Simulation summary

When Ti₂HfC₃ (No. 71) is calculated with rMS-RPBEl, the ΔHf is -0.9 eV/atom.

We ran GGA-PBEsol on RbBaHgBi (No. 216) and found that its V/N is 37 A^3/atom.

When Al5P2As3 (I-4m2) is calculated with HSE, the calculated band gap is 2.1 eV.

When Hg₂Zn₃S₄Se (No. 160) is calculated with AK13, the electron band mass is 0.25 m₀.

When HfZr₂NbN₄ (No. 139) is calculated with PET-OMat-S (machine-learned potential) (remark: without LO-TO splitting), the highest-frequency Γ mode without LO–TO splitting is 511 cm⁻¹.

When KNa₂POS₃ (No. 8) (+4.5% equibiaxial strain in (001)) is calculated with revM06, the calculated band gap is 5.8 eV.

When CaScZn₄ (No. 216) is calculated with N12, the ΔHf is -0.2 eV/atom.

When tetragonal SrCuO₂ (uniaxial [110] strain of +3.6%) is calculated with r²SCAN, the V/N is 13 A^3/atom.